Simulation summary

r2SCAN gives cubic MnFe$_{3}$ (Pm-3m) a mean atomic volume of 11.8 Å^3/atom.
r2SCAN gives triclinic CuHgF$_{8}$ (P-1) a mean atomic volume of 13.1 Å^3/atom.
r²SCAN+rVV10 gives monoclinic Ge$_{3}$Sb$_{4}$ (P2$_{1}$/m) a mean atomic volume of 28.0 Å^3/atom.
r²SCAN+U predicts that orthorhombic Li$_{8}$Mn$_{3}$Ti$_{4}$O$_{15}$ (Cmc2$_{1}$) has a mean atomic volume of 9.6 Å^3/atom.